Computed values

With DFT-HSE06, we obtain for Li on Ga's site next to interstitial Li in wurtzite GaN [P63mc] (charge 0, spin 1/2, about Cs symmetry, nucleus: Ga with 4 N at 1.94 to 1.95 Å, 4.36 Å from the atom with the most spin, mean of 2 alike) a quadrupole coupling eQVzz/h of ⁶⁹Ga of 3.52 MHz, a field-gradient asymmetry η of 0.39, a net spin on the atom (in its Voronoi cell) of 0.001 electrons, a net s spin on the atom (in its PAW sphere) of -0.001 electrons, a net p spin on the atom (in its PAW sphere) of 0.001 electrons and a net d spin on the atom (in its PAW sphere) of 0.001 electrons. With DFT-HSE06, we obtain for In on Ga's site next to a vacancy of O in beta-Ga2O3 [C2/m] (charge +1, spin 1/2, on the Ga site with 4 O at a mean 1.84 Å and the O site with 3 Ga at a mean 1.91 Å, about Cs symmetry, nucleus: Ga with 6 O at 1.92 to 2.08 Å, 3.53 Å from the atom with the most spin, mean of 2 alike) (remark: this charge is never the stable one) a quadrupole coupling eQVzz/h of ⁶⁹Ga of 12.5 MHz, a field-gradient asymmetry η of 0.31, a net spin on the atom (in its Voronoi cell) of 0.002 electrons, a net s spin on the atom (in its PAW sphere) of 0.001 electrons, a net p spin on the atom (in its PAW sphere) of 0.001 electrons and a net d spin on the atom (in its PAW sphere) of 0.001 electrons.